First-principles data

formula; symmetry; case; method; Ba RMS thermal displacement per Cartesian direction at 298 K from PBEsol [Å]
Ba4In10Sn13; I-43m, cubic; element: Ba; PBEsol, harmonic; 0.419